Ag2SnGeBr6 (space group R3)
functional: DD-r²SCANH
theoretical Eg^dir: 4.529 eV

MgZn4SeTe4 (space group Imm2), -1.2% uniaxial deformation along [001]
functional: DFT-HSE06
theoretical Eg^dir: 2.289 eV